Calculated properties

At the DFT-PBEsol level, In5GaP6 (P3m1, #156) shows a lattice constant a of 4.106 angstrom, a cell parameter along the c axis of 20.14 angstrom, a crystal density of 4.685 g cm⁻³, an avg. NN distance rNN of 2.494 angstrom, a distance from gallium to the closest atom in its first coordination shell of 2.354 angstrom and a longest Ga bond length in the first coordination shell of 2.468 angstrom.
At the DFT (LDA) level, rubidium nickel fluoride (RbNiF3) (Pm-3m, #221) shows a crystal density of 5.390 g cm⁻³, an avg. NN distance rNN of 2.143 angstrom, a lattice constant a of 3.957 angstrom and a mean Ni-site bond distance (CN = 6) of 1.979 angstrom. When it is measured, a = 4.07 Å (3C perovskite, X-ray diffraction). When RbNiF3 (6H, P63/mmc) is measured, the density is 4.74 g/cm³ (powder, X-ray density, X-ray diffraction).
At the DFT-PBEsol level, Mn3CoN (R3m, #160) (remark: doubtful: it includes the strain energy of another functional's geometry) shows an enthalpy of formation of 0.18 eV/atom.
At the DFT-PBE level, Ga2Al2GeO8 (Cm, #8) shows a distance from aluminum to the closest atom in its first coordination shell of 1.772 angstrom and a longest Al bond length in the first coordination shell of 2.007 angstrom.
According to DFT-PBE, Fe3Pt3Pd2Ni4 (Pmm2, #25) (sheared by +3.38% between the [010] and [100] axes) has a DOS within ~0.4 eV of EF of 0.970 states/eV per atom, a near-EF spin polarization of -51.89 %, a maximum site-projected spin moment of 3.156 Bohr magnetons, an energy relative to the unstrained structure of 5.268 meV atom⁻¹ and a σ_shear of 3.748 GPa.
At the PET-OMAD-S (machine-learned potential) level, Ag3Li3Sn2 (Pmm2) shows a lowest optical phonon frequency at Γ (imaginary shown as negative) of 75.18 1/cm.
According to DFT-PBE, AuCuF2 (R3m, #160) (at 1.5 GPa) has an average Fermi velocity of 0.954 10⁵ m/s and a maximum site-projected spin moment of 0.186 Bohr magnetons.
At the DFT-r2SCAN level, HfZrTi2O8 (Cm) shows an enthalpy of formation of -3.51 eV/atom.